With r²SCAN, we obtain for the 119Sn nuclear gamma resonance (NGR) spectrum of intermetallic Ir$_{2}$CuSn (space group Fm$\bar{3}$m) an isomer shift against CaSnO3 or SnO2 (Sn) of 1.03 mm/s and a quadrupole splitting (Sn) of 0.00 mm/s.

Calculations on the 119Sn nuclear gamma resonance (NGR) spectrum of SnCs$_{3}$Ge$_{2}$Br$_{9}$ (space group P$\bar{3}$m1) with r2SCAN+rVV10 yield an isomer shift against CaSnO3 or SnO2 (Sn) of 3.94 mm/s, a quadrupole splitting (Sn) of 0.01 mm/s, a field gradient Vzz (Sn) of -0.165 ×10²¹ V/m² and a field gradient's asymmetry (Sn) of 0.00.

Calculations on the 119Sn nuclear gamma resonance (NGR) spectrum of half-Heusler SnAuLu with r²SCAN yield an isomer shift against CaSnO3 or SnO2 (Sn) of 1.67 mm/s and a quadrupole splitting (Sn) of 0.00 mm/s.

With r2SCAN+rVV10, we obtain for the 119Sn nuclear gamma resonance (NGR) spectrum of LiSnN$_{3}$H$_{6}$ (space group P2$_{1}$/c) an isomer shift against CaSnO3 or SnO2 (Sn) of 2.30 mm/s, a quadrupole splitting (Sn) of 2.49 mm/s, a field gradient Vzz (Sn) of -30.0 ×10²¹ V/m² and a field gradient's asymmetry (Sn) of 0.09.